Computed values

DFT-r2SCAN run on B2 Fe5 (space group Cmmm), (001) slab, 3 Fe termination above Fe₂B₂ and, on the other side, Fe₂B₂ termination above 3 Fe finished: mean surface energy = 2.99 J/m², mean tensile surface stress averaged over directions = 1.7 N/m
r2SCAN+U run on Cr1 O6 Pr1 Te1 (space group P3̄1c), (101̄0) slab, Cr (out of CrTe) termination above a half-occupied layer of O, a half-occupied layer of O, Te (out of CrTe) and Pr₂O₄ finished: outer atoms move out from slab middle (Cr) = -0.26 Å
DFT-r2SCAN run on Cd1 Lu1 Ni4 (space group F4̄3m), (110) slab, LuNi₂Cd termination above 2 Ni and, on the other side, 2 Ni termination above LuNi₂Cd finished: mean surface energy = 2.01 J/m², mean tensile surface stress averaged over directions = 1.4 N/m
DFT-HSE06 run on ordered GaAs₀.₇₅P₀.₂₅ (space group P4̄3m), C_As finished: transition level above valence band (0/-1) = 0.04 eV, transition level below conduction band (0/-1) = 1.63 eV
r2SCAN+rVV10 run on ordered Ga₀.₂Al₀.₈Sb (space group Imm2), neutral V_Al, aluminum-rich environment, lattice site 4d at (x, y, z) = (0, 0.4, 0.0) finished: formation energy = 2.95 eV
DFT-r2SCAN run on Cu2 Sb2 Sr1 (space group P4/nmm), (112) slab, CuSb termination above Sr₂Cu₂Sb₂ finished: work function = 4.05 eV
DFT-HSE06 run on ordered Hf₀.₅Zr₀.₅O₂ (space group Pc), (Ta_Hf + La_Hf) complex, compositionally ordered alloy (remark: some electrons of La_Hf–Ta_Hf(-5) may be the host's own; La_Hf–Ta_Hf(-5) may not be converged; some electrons of Ta_Hf(-4) may be the host's own) finished: binding energy (positive if they attract) (La_Hf(-1) + Ta_Hf(-4) → La_Hf–Ta_Hf(-5)) = -0.05 eV
r2SCAN+rVV10 run on Sr2CaBi2Cu2O8 (space group Ccc2) finished: layer spacing in the crystal = 15.54 Å, shortest contact between layers = 3.41 Å
r2SCAN with HSE06 band edges run on beta-SrCN2 (space group R-3m), Na on Sr's site, in the growth that favours it most (remark: further charges may be stable) finished: formation energy with Fermi level in mid gap = 1.32 eV
DFT-r2SCAN run on ordered In₀.₅Ga₀.₅N (space group I4̄2d), neutral V_N, N-rich conditions finished: unrelaxed formation energy = 1.83 eV
DD-RSH-CAM run on wurtzite GaN (space group P63mc), Br on N's site (remark: further charges may be stable) finished: transition level above valence band (+2/+1) = 3.52 eV, transition level below conduction band (+2/+1) = 0.11 eV, transition level above valence band (+1/0) = 3.60 eV, transition level below conduction band (+1/0) = 0.03 eV
r2SCAN+rVV10 with HSE06 band edges run on La1 Sb3 Te6 (space group P2₁/m), Sn_Sb, site 2e, (x, y, z) = (0.61, 0.25, 0.14), μ limit with the lowest defect E_form finished: formation energy with Fermi level at valence band top (charge 0) = 0.47 eV, formation energy with Fermi level at valence band top (charge -1) = 0.47 eV
DFT-r2SCAN run on Pt2 S4 Sr1 (space group P2₁/m), (010) slab, a half-occupied layer of PtS₂ termination above SrPtS₂ finished: work function = 5.27 eV
DFT-HSE06 run on As1 Ga1, (V_Ga + Mg_Ga) complex (remark: Mg_Ga–v_Ga can rearrange into a lower defect) finished: metastable transition level above valence band (-1/-2) = 0.44 eV, metastable transition level below conduction band (-1/-2) = 0.91 eV
DFT-r2SCAN run on Cu2 Sc1 (space group I4/mmm), (101) slab, Cu termination above Cu finished: work function = 4.15 eV
DFT-r2SCAN run on Al4 Ga2 O9 (space group P3̄c1), (101̄1) slab, 3 O termination above GaAl₂ finished: surface energy = 2.12 J/m²
DFT-r2SCAN run on O7 Sn1 V2 (space group Pa3̄), neutral Vac_V, V-rich conditions finished: unrelaxed formation energy = 17.24 eV, change of net moment = 1 μB
r2SCAN+rVV10 with HSE06 band edges run on C₁₁H₁₀O₃ (space group P2₁), F_O, Wyckoff site 2a, x = 0.13, y = 0.5, z = 0.02 finished: transition level above valence band (+1/0) = 0.50 eV, transition level below conduction band (+1/0) = 2.15 eV
DFT-r2SCAN run on Cr1 P1 Ta1 (space group Pnma), (100) slab, P termination above Cr finished: outer atoms move out from slab middle (P) = 0.01 Å
DFT-r2SCAN run on Ba2 O9 Sr1 Ti3 (space group Cmm2), (110) slab, a half-occupied layer of SrO termination above TiO₂ finished: surface energy = 1.17 J/m²
DFT-r2SCAN run on Ga2 Sc1 (space group Cmmm), (001) slab, a half-occupied layer of Ga termination above Sc₂Ga finished: surface energy = 1.40 J/m²
DFT-HSE06 run on C10H12CdN4O4 (space group P-1), (101) surface, ending in H over H (out of CH), CN, C, C2ON2H3 (out of C2O2N2H4) and C, from the bulk band edges finished: ionization potential = 7.13 eV
r2SCAN with HSE06 band edges run on Li5TlO4 (space group P42/nmc), Sn on Tl's site, in the growth that favours it most (remark: further charges may be stable) finished: formation energy with Fermi level at valence band top (charge +1) = -1.22 eV
DFT-r2SCAN run on ordered ZnSe₀.₅S₀.₅ (space group P4̄m2), (112) slab, Zn₂SeS termination above Zn₂SeS, from the bulk band edges finished: electron affinity = 3.91 eV